| crystal | symmetry | system | method | remark | result |
|---|---|---|---|---|---|
| ordered PbMg3Se3.5S0.5 | Cm, No. 8 | - | r2SCANh | - | computed direct band gap 2.698 eV |
| Ti2V6C4AsP3 | Cm | - | PBEsol | - | formation energy from the elements -0.85 eV/atom |
| ScZrP2 | R-3m, No. 166 | +1.2% axial strain in the [0001] direction | PBEsol | - | DOS near E_F (about ±0.2 eV) 0.385 states/eV per atom; mean Fermi speed 6.177 10⁵ m/s; energy difference ΔE with respect to the unstrained lattice 0.993 meV atom⁻¹; uniaxial stress (+ tensile, − compressive) 1.584 GPa |
| Ba2SrCaSe3S | P1 | - | r2SCAN | - | formation energy from the elements -2.35 eV/atom |
| Ba4AgAu2Bi | R-3m, No. 166 | - | GAM | - | computed electronic band gap 0.00 eV |
| phosphorus(V) iodide | P4/nmm, No. 129 | - | r2SCAN+D3(BJ) | - | unit-cell edge length a 8.328 angstrom; unit cell dimension c 6.915 angstrom; density ρ 4.609 g/cm3; nearest-neighbor distance averaged over all atoms 2.597 angstrom; shortest center-to-vertex distance in the I coordination polyhedron 2.423 angstrom; longest I bond length in the first coordination shell 2.684 angstrom |
| Cd2HgS2Se | Imm2 | - | r2SCAN | - | m_h* (harmonic average over directions) 0.213 m_0 |
| Ni3Al5 | C2/m, No. 12 | - | WC | doubtful: it includes the strain energy of another functional's geometry | formation energy from the elements -0.41 eV/atom |
| Li3Ag2Cu | Amm2 | - | PBEsol | - | mean atomic volume 14.9 Å³/atom |
| NbVSe4 | Pm, No. 6 | at the lattice parameters of NbMoSe4 | r2SCAN+D3(BJ) | - | magnetization M 0.33 μB per atom |
| defect chalcopyrite manganese selenogallate | - | parallel spin configuration | HSE06 | - | magnetization M 0.71 μB per atom |
| C4H8N10O8 | P-1 | -1.6% biaxial strain in the (010) plane | ωB97X | - | computed electronic band gap 8.56 eV |